unsupported (-201) thin film of β-phase (C2/m) Ga2O3 with a thickness of 6 cation layers, Miller indices referred to a 12.2 × 3.0 × 5.8 Å cell, 2×1 surface cell, 6 H2O adsorbed per 45 Å² cell on each surface; r2SCAN+rVV10 (remark: not checked against measurements); energy relative to the bulk β (C2/m) phase and free H2O at 0 K: -272.1 meV per cation
bixbyite In2O3 (Ia-3), Ge on In's site next to N on O's site, charge +3, spin 1/2, on the In site with 6 O at a mean 2.19 Å, about C1 symmetry, nucleus: O with 1 Ge at 1.93 Å and 3 In at 2.19 to 2.28 Å, 2.87 Å from the atom with the most spin; r2SCAN on HSE06 geometries; nuclear quadrupole coupling constant of ¹⁷O: -3.40 MHz; local spin population from Voronoi analysis: 0.020 electrons
gaseous Ru(EtCp)Me(CO)2, name: dicarbonyl(ethylcyclopentadienyl)(methyl)ruthenium; ωB97M-V//ωB97X-D3(BJ) (remark: not checked against measurements); vertical ionization potential: 8.09 eV; first adiabatic ionization energy: 7.56 eV; EA_adiab: 0.05 eV; vertical detachment energy (VDE) of the anion: 0.91 eV
hydroxylated hexagonal La2O3(0001), with 10.0 OH per nm², Hf atom (in C6H18HfN3; bonded to 3 N, and to 3 O of the surface) of the adsorbed product of the step O-H* + Hf(NMe2)4 → O-Hf(NMe2)3* + HNMe2, coverage 0.83 per nm²; r2SCAN on r2SCAN+rVV10 geometries (remark: one of several forms of this termination; the surface is metastable, as it has a lower form; the product may have lower forms; a little less sure, as it converged slowly); Bader atomic charge q(Hf) in the core-hole final state, hole charge counted: 2.55 e; Bader electron gain ΔN of the adsorbate in response to core ionization (overestimates the transferred charge): 0.35
O at the (11-21)[1-100] symmetric tilt boundary in hexagonal close-packed Ru, 1.19 solute atoms/nm²; GGA-PBEsol (remark: the same calculation in r2SCAN missed its lab check); min. E_seg, E(most stable segregation site) − E(most stable site in bulk Ru): -0.64 eV
CH3C(CH2)OH on Ni(111); r2SCAN+rVV10//rev-vdW-DF2 (remark: the same calculation in rev-vdW-DF2 missed its lab check); surface binding energy of the adsorbate, Eb (negative if bound): -1.28 eV; E_form (ref. CH4(g), H2O(g), H2(g)): 2.44 eV
SiH2(NEt2)2 adsorbed on α-cristobalite SiO2(101) with 4.9 Si-CH3 per nm², not dissociated, surface concentration 0.61E14 cm-2; r2SCAN+rVV10; distortion energy of the surface on adsorption: 0.03 eV; E_def(adsorbate): 0.07 eV; interaction energy of the strained adsorbate and surface in the distortion/interaction analysis: -0.66 eV; nonlocal dispersion component of E_ads: -0.51 eV
gaseous tetraethoxysilane (Si(OEt)4), Si atom (bonded to 4 O), isolated molecule; r2SCAN+rVV10; minimum bond distance r_min(Si–O): 1.62 angstrom; longest Si–O bond length: 1.63 angstrom
NH2/NH-terminated amorphous Si3N4 (4.3 NH2/nm², 4.3 NH/nm²), MoCl5 adsorbed on a full inhibitor layer of benzotriazole (bound by benzotriazole + NH2* → C6H4N3* + NH3; 3.4 per nm²), 1.16 nm² surface unit cell, gas-phase pressure of 10 Pa; transition-state theory on HSE06-D3(BJ)//r2SCAN+rVV10 (remark: not checked against measurements; one patch of a glass that a learned potential made; the slab has a lower form; with estimated vibrations); lg θeq for molecular adsorption at 400 °C, with no reactions considered: -7.3
metallic rhodium (Fm-3m), randomly distributed N interstitials, 5.8 defects per 100 lattice sites, static lattice, directionally averaged; PBEsol + Kubo-Greenwood (remark: not checked against measurements); residual electrical resistivity: 12.4 μΩ-cm; ratio of residual resistivity ρ0 to defect content: 2.1 μΩ cm per % of sites
gaseous W(CO)4(SMe2), name: tetracarbonyl(dimethyl sulfide)tungsten; ωB97M-V without VV10//ωB97X-D3(BJ) (remark: not checked against measurements); α_iso (static, electronic): 24.2 Å³
gas-phase dissociative electron attachment e⁻ + styrene → C8H7 (SMILES [CH]=Cc1ccccc1) + H⁻; r2SCAN-D4//ωB97X-D3(BJ) (remark: not checked against measurements); 0 K thermochemical limit for the reaction: 3.82 eV